Within hybrid DFT (HSE06), Bi5Co5V4 (No. 82) (with the lattice vectors of V4Co5Sb5) is found to have a calculated smallest direct gap of 1.657 eV. Within DFT (PBEsol), BaIn2Ir (No. 63) (ε_biax = +0.5% in the (001) plane) is found to have a calculated band gap of 0.0 eV.